DFT results

Ca3Pt4Ga2 (C2/m) | SevenNet-l3i5 (machine-learned potential) (remark: without LO-TO splitting) | top optical phonon: 207 cm⁻¹
Sc6TeSSe (Cm) | r²SCAN | calculated band gap: 0.0 eV
Ba2SiO2S2 (P21/m), (010) surface, 15.1 Å film | MS-PBEl | calculated smallest direct gap: 3.841 eV
Fe3Co4Al (P4/mmm, no. 123), Ru replacing Co (RuCo), substitution level 1/16 | GGA-PBEsol (remark: doubtful) | net spin moment of the cell: 55.19 μB
V2MoO6 (P42/mnm) | vdW-DF-cx (remark: doubtful: it includes the strain energy of another functional's geometry) | energy of formation: -2.4 eV per atom
TaRh2(0 1 0) surface (Cmmm, no. 65), slab thickness = 17.9 Å | optB88-vdW | surface energy: 2.9 J/m²
Au2Ag3 (C2/m) | GGA-PBEsol | energy of formation: -0.1 eV per atom
Zr2PtPdCu2In2 (P-4m2, no. 115) | r²SCAN | density of states within about 0.4 eV of the Fermi level: 0.391 states/eV per atom
Mg2Cd3S3Se2 (Imm2), (100) surface, 8.3 Å film | MACE-MPA-0 (machine-learned potential) | surface energy: 0.4 J/m²
SnSi3C2Ge2 (C2, no. 5), neutral Ge vacancy (VGe), pure-element reservoirs, 32-atom supercell | r2SCAN+D3(BJ)+SOC (remark: doubtful: it includes the strain energy of another functional's geometry) | defect formation energy: 2.5 eV
NbPdSi(1 1 0) surface (Pnma, no. 62), slab thickness = 6.5 Å | HSE | density of states within about 0.2 eV of the Fermi level: 0.489 states/eV per atom
InSbSe3, Ti replacing In (TiIn) in a sheet, substitution level 1/4 | EV93 (remark: doubtful) | work function: 4.4 eV
Sc2CoGa(1 1 0) surface (Fm-3m, no. 225), slab thickness = 6.8 Å | MACE-MPA-0 (machine-learned potential) (remark: not the ground state) | surface energy: 1.3 J/m²
TaNiCu(11-20) surface (P-6m2, no. 187), slab thickness = 10.3 Å | HSE (remark: doubtful: it includes the strain energy of another functional's geometry) | surface energy: 2.4 J/m²
V3Au2(1 1 0) surface (I4/mmm, no. 139), slab thickness = 4.3 Å | HSE | work function: 4.4 eV
Hf3Ru2Pd, (101) slab, ≈12-Å-thick layer, film plane {310} in the underlying cubic frame | GGA-PBEsol | work function: 3.8 eV